formula & space group & theory & remark & ΔE$_f$ [eV per atom] \\
\hline
Nb$_2$TiVO$_8$ & Cm & PBEsol & - & -2.67 \\
FePt$_2$Ni & P4/mmm & PBE & doubtful: it includes the strain energy of another functional's geometry & -0.18 \\